{"formula": "HCO(ads) on Ru(101̄5) at a preadsorbed TMM coverage of 2.2 nm⁻²", "case": "1.35 nm² cell, tmm: trimethylenemethane", "xc": "rev-vdW-DF2", "remark": "the layer has a lower arrangement that the search missed; the search may have missed a lower arrangement of the layer", "shortest C–Ru bond length between adsorbate and surface [angstrom]": 2.07, "shortest O–Ru bond length between adsorbate and surface [angstrom]": 2.10, "C-H bond length of the adsorbed species [angstrom]": 1.11, "C-O bond length of the adsorbed species [angstrom]": 1.39}